Calculated properties

Task: estimate the r²SCAN+rVV10 and r²SCAN result for monoclinic AsOF (P21, #4) (remark: signs depend on the cell's orientation).
Answer: piezoelectric stress coefficient (e34) -0.35 C/m² and piezoelectric stress coefficient (e36) 0.12 C/m²